DFT results

| Formula | System | Functional | Net spin on all the Al atoms [electrons] | Net spin on all the O atoms [electrons] | Net spin on all the Y atoms [electrons] |
|---|---|---|---|---|---|
| α-Al2O3 | Y_{Al}–Y_{Al} complex, spin-1/2 center with charge -1 and roughly C1 symmetry | PBEsol on HSE06 geometries | 0.12 | 0.40 | 0.47 |